First-principles data

InGaN2 [Pmc21], (010) surface, 17.7 Å film
functional: DFT-PBEsol
remark: doubtful: it includes the strain energy of another functional's geometry
surface energy per unit area: 1.51 J m⁻²